| crystal | system | theory | remark | smallest bond length d(Zr–O) [Å] | longest Zr–O bond length [Å] |
|---|---|---|---|---|---|
| hydroxylated monoclinic ZrO2(-111) surface (4.5 bridging OH/nm²) | surface Zr atom (bonded to 6 O; 1.9 Å below the adsorbate-free surface's top heavy atom) beside reacted Ta(NMe2)5 (turned into C10H31N5Ta (with H from the slab, on O)), 0.75 nm⁻² coverage | r2SCAN+rVV10 | other products may be lower | 2.07 | 2.16 |